Calculated properties

At the AM05 level, Li₂PNO₆ [No. 155] shows a computed widest gap near the Fermi level of 2.681 eV and a computed gap between filled and empty levels of 2.681 eV.
According to DFT (PBEsol), MnNbP₂ [No. 164] has a lattice constant a of 3.263 Å, a lattice constant c of 6.020 Å, a density of 6.277 g/cm³, a mean distance to the nearest neighbour of 2.361 Å and a shortest distance between two atoms of 2.307 Å.
At the MACE-MPA-0 (machine-learned potential) level, a neutral Hg-on-S antisite in Hg3STe2 [P3m1] (24-atom cell, from the pure elements) shows a defect formation energy of 1.0 eV.
According to DFT (PBE), Mg₂Zn [No. 139] has a volume of 20 Å³/atom.
According to rSCAN, the (100) surface of Pt2GeSi [Pmn21] (9.1 Å film) (remark: doubtful: it includes the strain energy of another functional's geometry) has a surface energy of 1.4 J/m2.
At the DFT (PBEsol) level, the (100) surface of Sc2Ni2Sn [P4/mbm] (3.5 Å film) shows a surface energy of 1.6 J/m2.
According to DFT (PBE), RbLiO [No. 62] has an energy of formation of -1.4 eV/atom.
According to optB86b-vdW, a lanthanum-on-potassium substitution (19-fold site) in ordered KAg₄Te₁.₅Se₁.₅ [No. 25] (1 in 4) (remark: doubtful: it includes the strain energy of another functional's geometry) has a substitution energy of -2.0 eV.
At the SevenNet-l3i5 (machine-learned potential) level, a Ba₂Bi₂O₂Se₃(010) slab [No. 12] (8.3 Å film) shows a surface energy of 0.4 J/m2.
According to DFT (PBEsol), a neutral strontium monovacancy in K2NiF4-type Sr₂MnO₄ (28-atom cell) (remark: doubtful: the moment doesn't fit the electron count, so bands are partly filled on this k-mesh) has a net spin moment of the cell of 0.687 μB and a largest spin moment on one atom of 2.369 μB.
At the DFT (LDA) level, a TiGeSi(110) slab [No. 22] (4.3 Å film) (remark: doubtful: it includes the strain energy of another functional's geometry) shows a surface energy of 2.0 J/m2.
According to DFT (r2SCAN), a rock-salt silver chloride(001) slab (5.4 Å film) (remark: doubtful: it includes the strain energy of another functional's geometry) has a surface energy of 0.2 J/m2.